We ran r2SCAN on an In atom (neighbours O at 2.05, 2.06, 2.15 and 2.26 Å; H at 1.87 Å; nearest metal Ga at 3.10 Å; 1.87 Å from the defect) at an O vacancy holding two H (charge +1; as two H on metals; the missing O was bonded to 2 In, 1 Ga and 1 Zn; nearest metals In at 2.1 Å, Zn at 2.2 Å, Ga at 2.3 Å, In at 2.7 Å and Zn at 3.1 Å) in amorphous InGaZnO₄ (remark: a learned potential made the glass; the structure isn't a minimum in HSE06; this form is never the stable one in HSE06) and found that its net s spin on the atom (in its PAW sphere) is 0.003 electrons, its net p spin on the atom (in its PAW sphere) is 0.005 electrons and its net d spin on the atom (in its PAW sphere) is 0.001 electrons. We ran HSE06 on r²SCAN geometries on an In atom (neighbours O at 2.10, 2.11, 2.17, 2.22, 2.24 and 2.39 Å; nearest metal Ga at 2.88 Å; 4.55 Å from the defect) at an O vacancy (charge +1; the missing O was bonded to 1 In and 2 Ga; nearest metals Ga at 2.1 Å, In at 2.1 Å, Ga at 2.6 Å, Ga at 2.9 Å and Ga at 3.4 Å) in In-Ga-O in the amorphous phase (In:Ga at. ratio 1:5) (remark: a learned potential made the glass; it may ionize in a larger cell; this form is never the stable one in HSE06) and found that its net s spin on the atom (in its PAW sphere) is 0.006 electrons, its net p spin on the atom (in its PAW sphere) is 0.001 electrons and its net d spin on the atom (in its PAW sphere) is 0.000 electrons. When a Zn atom (neighbours O at 1.87, 1.91, 1.93 and 2.24 Å; nearest metal Zn at 2.94 Å; 4.67 Å from the defect) at an O vacancy (charge +1; the missing O was bonded to 2 Ga and 2 Zn; nearest metals Ga at 1.8 Å, Zn at 2.2 Å, Zn at 2.4 Å, Ga at 3.0 Å and Zn at 3.1 Å) in amorphous oxide with a metal composition of In:Ga:Zn = 1:3:6 is calculated with r2SCAN (remark: a learned potential made the glass; it may ionize in a larger cell; this form is never the stable one in HSE06), the net s spin on the atom (in its PAW sphere) is 0.008 electrons, the net p spin on the atom (in its PAW sphere) is 0.005 electrons and the net d spin on the atom (in its PAW sphere) is 0.000 electrons. We ran LAK on r²SCAN geometries on an O atom (neighbours Ga at 1.85 Å (which has 4 O), Zn at 1.90 Å (4 O), Zn at 1.93 Å (3 O); 2.53 Å from the defect) with the most spin in its sphere at an O vacancy holding two H (charge +1; as two H on metals; the missing O was bonded to 1 In and 3 Zn; nearest metals Zn at 1.8 Å, Zn at 2.1 Å, In at 2.1 Å, Zn at 2.6 Å and Zn at 3.5 Å) in amorphous In-Ga-Zn oxide (In:Ga:Zn = 1:1:2) (remark: a learned potential made the glass; this form is never the stable one in HSE06) and found that its net s spin on the atom (in its PAW sphere) is 0.004 electrons and its net p spin on the atom (in its PAW sphere) is 0.109 electrons.